HSE06 predicts that CsNb2PS10 (Pc) has a calculated energy band gap of 2.5 eV.

r2SCAN+rVV10 gives CrTeBr (P3m1) a calculated energy band gap of 0.7 eV.

r2SCAN+rVV10 gives scandium sesquichloride (C2/m) a calculated energy band gap of 0.8 eV.

HSE06 gives Sc₂MgHfAs₄ (P2/m) a calculated energy band gap of 0.0 eV.

r2SCAN predicts that Sc₄InSiN₂ (P6̄m2) has a calculated energy band gap of 0.0 eV.

r2SCAN predicts that Ca5Au2Bi (I4/mcm) has a calculated energy band gap of 0.0 eV.

HSE06 predicts that KCoIrS3 (P21/m) has a calculated energy band gap of 2.1 eV.

r2SCAN+rVV10 predicts that CeSeSI₂ (C2/m) has a calculated energy band gap of 0.8 eV.

HSE06 gives Fe(SO4)2 (P1) a calculated energy band gap of 0.5 eV.

HSE06 gives SrCdPF (P4/nmm) a calculated energy band gap of 2.0 eV.

r2SCAN predicts that KBaRhF₆ (F4̄3m) has a calculated energy band gap of 2.8 eV.

HSE06 gives Eu(SCN)2 (C2/c) a calculated energy band gap of 2.9 eV.

HSE06 gives Ca₂CuF₈ (C2/m) a calculated energy band gap of 1.5 eV.

r2SCAN predicts that Ti₂Ni₂Zn (P4/mbm) has a calculated energy band gap of 0.0 eV.

HSE06 predicts that HgReF6 (P-1) has a calculated energy band gap of 0.8 eV.

r2SCAN predicts that LiTlRhF6 (Cmm2) has a calculated energy band gap of 0.6 eV.

HSE06 predicts that Y₃SeO₇ (C222₁) has a calculated energy band gap of 0.0 eV.

HSE06 gives SrNi₃Ge₂ (P6₃/mmc) a calculated energy band gap of 0.0 eV.

HSE06 gives Ni₇UO₂(BO₄)₂(BO₃)₂ (Pnnm) a calculated energy band gap of 2.3 eV.

HSE06 gives AgCuTiSe3 (P21/m) a calculated energy band gap of 0.7 eV.

HSE06 gives Sr₃CrTa₂O₉ (P3̄m1) a calculated energy band gap of 0.0 eV.

r2SCAN gives Sc₂MgRh₄Al (P4/mmm) a calculated energy band gap of 0.0 eV.

HSE06 gives Ce₂ONS (P3m1) a calculated energy band gap of 1.0 eV.

r2SCAN+U predicts that PuNb₂O₈ (C2/m) has a calculated energy band gap of 1.9 eV.